CdSSeSn [Pmm2] by PET-OMAD-S (machine-learned potential) (remark: without LO-TO splitting) -> maximum zone-center phonon frequency (no LO-TO splitting) 160 1/cm
ordered Zr0.25Ti0.75GeSi [C2], +0.5% [001] uniaxial strain by PET-MAD-S 1.6 (machine-learned potential) -> strain energy Es 0.284 meV atom⁻¹, uniaxial stress σ (positive in tension) 1.204 GPa
BiTaSe4 [P-6m2], -3% biaxial strain in the (0001) plane by PBE+D3(BJ) -> strain along the (0001) plane normal 1.728 %
ordered Sn0.5Ge0.5STe [Pm], pressure: 1.5 GPa by PBE+D3 -> electronic DOS in a window of about ±0.2 eV centered on the Fermi energy 0.375 states/eV per atom
ordered Mg0.25Zn0.75O [P3m1] by PBEsol (remark: doubtful) -> static dielectric constant 8.9
wurtzite AlP [P63mc] by GFN1-xTB (tight binding) -> mean atomic volume 21.5 Å³ per atom
ScAlGa2O6 [R3] by MACE-MPA-0 (machine-learned potential) -> c44 77.87 GPa, Poisson's ratio (Hill) 0.306, polycrystalline longitudinal sound velocity 7.781 km s⁻¹, shear sound speed (polycrystalline) 4.112 km s⁻¹, θD from the mean sound velocity 632.2 K
ordered InP0.5As0.5 [P3m1], (0001) biaxial strain, ε = +1% by PET-OMat-S+D3(BJ) (machine-learned potential) (remark: without LO-TO splitting) -> maximum zone-center phonon frequency (no LO-TO splitting) 315 1/cm
C4TaZr5 [P3m1] by PET-OMat-S (machine-learned potential) -> ΔHf -0.69 eV/atom
HfMo2N4W [P2/m], (100) biaxial strain, ε = +0.5% by PBE -> a-axis length 4.974 Å, b lattice parameter 2.940 Å, c-axis length 5.805 Å, density ρ 11.94 g/cc, mean nearest-neighbour (NN) spacing 2.198 Å, d_min(N–first shell) 2.175 Å
In2N5Sc2Y [P-1] by SevenNet-l3i5 (machine-learned potential) -> polycrystalline shear modulus in the Voigt-Reuss-Hill approximation 87.88 GPa, VRH Young's modulus 224.9 GPa, highest Gamma-point phonon wavenumber of the calculated cell 566.1 1/cm, energy relative to the ordered C2/m structure 7.899 meV atom⁻¹, Poisson's ratio (Hill) 0.280, polycrystalline longitudinal sound velocity 6.816 km s⁻¹
Ge4SSe3 [Pm] by rev-vdW-DF2 -> mean atomic volume 22.9 Å³ per atom